Calculated properties

tetragonal PtIr4Al5 (P4/m) by DFT-PBEsol => density of states N(E) averaged over approximately E_F ± 0.2 eV 0.430 states/eV per atom